Computed values

| Compound | Symmetry | Case | Functional | Remark | Result | expt. |
|---|---|---|---|---|---|---|
| cubic perovskite KBiO3 | - | - | HSE06 hybrid DFT | - | computed E_gap 0.00 eV | KBiO3 (phase not stated): band gap 2.04 eV |
| HfZrSnSe6 | P3m1 | - | SevenNet-0 (machine-learned potential) | - | min. optical phonon freq. at Γ (imag. as negative) 20.93 cm⁻¹ | - |
| SrCaF4 | P4/mmm | - | GGA-PBE | - | low-frequency dielectric constant 8.5 | - |
| Mg3ZnO4 | C2/m | ordered C2/m structure with 42% unlike-atom pairs | rigid-ion Morse (force field) | - | volume per atom 9.4 Å3/atom | - |
| Mg2SnSiN4 | Ama2 | - | MACE-MPA-0 (machine-learned potential) | - | volume per atom 12.7 Å3/atom | - |
| GeBi2Te4 | I-4m2 | - | r2SCAN meta-GGA | doubtful: it includes the strain energy of another functional's geometry | formation energy from the elements -0.05 eV/atom | GeBi2Te4 (R-3m): formation enthalpy -149.8 kJ/mol, or -0.2218 eV/atom (298 K, EMF) |
| WTe2 | - | free-standing 2D crystal | PBE0@PBE | - | EA 2.83 eV | - |
| HfTiIr2Si4 | Pm | -2% uniaxial strain along [010] | rVV10 | - | volume per atom 15.1 Å3/atom | - |
| NaAgCl2 | P4/mmm | +2.4% (110) biaxial strain | GGA-PBEsol | - | computed lowest direct bandgap 3.205 eV | - |
| CaMgHfGe2 | Cmmm | +2% biaxial strain in the (001) plane, other dimensions held | GGA-PBE | - | average DOS within approximately ±0.2 eV of the Fermi level 0.318 states/eV per atom; strain energy 8.519 meV/atom; mean in-plane stress (negative in compression) 3.066 GPa | - |
| Sc2BiAlO6 | R3 | - | HSE03 | - | computed lowest direct bandgap 3.458 eV | - |
| LaNaOS | P4/nmm | - | GGA-PBE | - | density 4.323 g/cm³; average nearest-neighbor distance 2.568 Å; cell parameter a 4.125 Å; c-axis lattice parameter 9.479 Å; ⟨d⟩ from the Na site to its 8 NNs 2.832 Å | - |